DFT results

Compound; Space group; System; Functional; Remark; Result
glassy ZnSnO3; -; reaction Zn-O + H2 → Zn-H + H-O of one molecule with one Zn-O bond, at one 1.99 Å bond picked as typical, with the attacked Zn bonded to 4 O, and the leaving O to 4 Zn at angles of 90°, 109° and 113° to the bond; transition-state theory on r²SCAN+rVV10; "not checked against measurements; a learned potential made the glass; other bonds change too; may be several orders of magnitude too high; the search is unsure in glasses with a metal; reducing the cations instead may be far more favourable; a higher saddle may lie on the way; no tunnelling or back reaction"; log10(r/s⁻¹) for the per-bond rate r at 25 °C and an equilibrium gas pressure of 1 bar -22.3
amorphous InGa3Zn2O8 with an amorphous Al2O3 overlayer; -; "O atom (bonded to 3 Al at 1.77 to 1.85 Å; 3.2 Å from the defect's centre; 3.5 Å into the amorphous Al2O3 from the interface) at an O vacancy (charge +2; 1.2 Å into the amorphous Al2O3 from the interface) in a stack"; r²SCAN ΔSCF on HSE06 geometries; "atoms' shifts narrowly missed their lab check; one small model of the interface; includes a wider rearrangement of the stack; atoms move off their sites"; O 1s BE shift (reference: mean peak position inside the amorphous Al2O3, defect absent) 0.78 eV
cadmium telluride (CdTe); -; Te-site As adjacent to a Cd vacancy, in its lowest form at each charge; HSE; not checked against measurements; "defect relaxation volume in charge state -2 at EF = E_VBM -29.9 Å^3; defect relaxation volume in charge state -2 at EF = E_CBM -57.4 Å^3; slope of defect formation energy vs. (001) biaxial tensile strain, charge state -2, Fermi level at VBM 52 meV/%; lowest slope of formation energy vs. tensile strain among defect orientations, uniaxial stress along [110], charge -2, Fermi level at the valence band maximum 22 meV/%; maximum strain derivative of the defect formation energy over orientations, uniaxial tension along [110], charge state -2, Fermi level at the VBM 29 meV/%"
bare rutile GeO2(110); -; reaction Ge* + Hhfac(g) → Ge(hfac)* + H* (on O) at a top Ge atom (originally bonded to 5 O), 1.43 nm² cell; RPBE//r²SCAN+rVV10; "not checked against measurements; sensitive to the slab's thickness"; reaction energy of ligand uptake -0.11 eV
Sc/V co-doped tetragonal HfO2 (P42/nmc) with 9.38% Sc and 9.38% V on the cation sites; -; stress-free, one quasi-random Hf26Sc3V3O64 cell; r²SCAN; "the same calculation in r2SCAN+rVV10 missed its lab check; the tetragonal cell is distorted, and is tetragonal only on average; the cell is held, and may deform if free; linear only in small fields"; "mean strain-clamped static permittivity, electronic plus ionic 48.0; lowest principal low-frequency permittivity at constant strain, electronic plus ionic 20.5; middle principal static relative permittivity at fixed strain 47.7; largest principal low-frequency dielectric constant, clamped (fixed strain) 76.0"
InP; F-43m; B on In's site at the coherent twin boundary on (111), a rotation twin, charge 0; PBEsol on rescaled r²SCAN geometries (VASP); "not checked against measurements; a relaxation didn't converge"; "segregation energy at the site closest to the fault plane (negative = bound) 0.046 eV; E_seg at the most stable site near the fault, negative for binding -0.024 eV"
solution reaction H2O2 + Ti(NH2)3(NHTi(NH2)3) → Ti(NH2)4 + Ti(NH2)3(OOH) (solvent: water); -; undissociated molecules at 1 mol/L in pure water, no explicit solvent; r²SCAN-D4/SMD//B3LYP-D4; checked against only a few measurements; Gibbs free energy of reaction at 25 °C -53.4 kJ mol⁻¹
IGZO (InGaZnO4); #10; Ga-site Al adjacent to a Zn vacancy, with its cations ordered, net spin 1 μB at charge +1 and 0 μB at charge 0; DD-r²SCAN; "one charge is never the lowest (negative U); such barriers missed their lab check, and real ones can be far lower"; "classical electron trapping barrier from configuration-coordinate potential energy curves, defect charge +1 before capture 0.05 eV; non-radiative electron-capture barrier by Marcus theory, starting from charge state +1 0.07 eV; ΔEb for h⁺ capture (Marcus), initial charge state 0 0.02 eV"
polar Pca2₁ Hf0.5Zr0.5O2 with cation-site fractions of 6.25% Mg and 12.5% Nb; -; stress-free, one quasi-random Hf13Zr13Nb4Mg2O64 cell, uniform polarization reversal with the polar and spacer layers swapping roles; LDA; "the same calculation in r2SCAN+rVV10 missed its lab check; real films switch at far lower fields"; "intrinsic Ec from the steepest slope of the path (forward) 9.7 MV/cm; Ec,int from the path's maximum slope, backward direction 10.8 MV/cm"
amorphous In2O3; -; "O atom (neighbours In at 2.11 Å (which has 5 O), In at 2.18 Å (5 O), In at 2.27 Å (6 O), In at 2.27 Å (6 O); 2.71 Å from the defect) at an O vacancy (charge 0; the missing O was bonded to 4 In; nearest metals In at 2.0 Å, In at 2.1 Å, In at 2.3 Å, In at 2.8 Å and In at 3.4 Å)"; r²SCAN with half a core hole; "such values missed their lab check; a learned potential made the glass; the structure isn't a minimum in HSE06; it may ionize in a larger cell"; "O K-edge onset energy relative to that of the same atom in the defect-free cell -0.96 eV; defect-induced shift of the same atom's O K-edge absorption centroid -0.51 eV"
a bilayer of GaSe-type GaInS2 (S-In-Ga-S from the bottom) on PtSe2 in AbC BaaB stacking; -; sites lettered from the bottom, anions in capitals, strained to a common lattice; r²SCAN+rVV10; not checked against measurements; "highest valence-band energy minus the top-side vacuum energy, at 0.24 of the way from the Γ point to the K point -5.501 eV; layer-projected weight of the valence band maximum (VBM) on layer 1 from the bottom 82 %; layer-projected weight of the valence band maximum (VBM) on layer 2 from the bottom 18 %; energy of the conduction band bottom at 0.48 of the Γ-to-M distance, measured from the vacuum level above -3.947 eV; CBM weight on layer 1 from the bottom 94 %; CBM weight on layer 2 from the bottom 6 %"
amorphous In-Ga-Zn oxide (In:Ga:Zn = 1:4:1); -; "O atom (neighbours Ga at 1.85 Å (which has 4 O), Ga at 1.92 Å (5 O), Ga at 1.95 Å (4 O); 3.72 Å from the defect) at interstitial H (charge -1; as H on metal; nearest metals In at 1.9 Å, Ga at 1.9 Å, Zn at 2.6 Å, Ga at 2.8 Å and Zn at 3.1 Å)"; LAK ΔSCF on r²SCAN geometries; "not checked against measurements; a learned potential made the glass; usually not the lowest form at this charge; includes a lasting rearrangement of the glass; without the cell's charged background, about 0.2 eV higher per unit of positive charge"; O 1s binding energy relative to the average for oxygen in the defect-free film -0.15 eV